The (11-2) surface of La8O8NS2F in P2/m was studied in r2SCAN, where its semilocal IP equals 4.02 eV and its electron affinity (semilocal DFT) equals 1.57 eV. a Nb2Mo2O11(010) slab in Imm2, No. 44 was studied in r2SCAN+rVV10, where its semilocal IP equals 8.64 eV and its electron affinity (semilocal DFT) equals 6.49 eV. a Bi5Mo2O11Cl5(001) slab in P-1, No. 2 was studied in r2SCAN+rVV10 (remark: from the mean of two faces 0.3 eV apart), where its semilocal IP equals 8.62 eV and its electron affinity (semilocal DFT) equals 6.56 eV. a Ba6BiAl(BO3)6(3-2-12) slab in R-3, No. 148 was studied in r2SCAN+rVV10 (remark: about 0.6 eV less on a face of like energy), where its semilocal IP equals 5.45 eV and its electron affinity (semilocal DFT) equals 0.95 eV.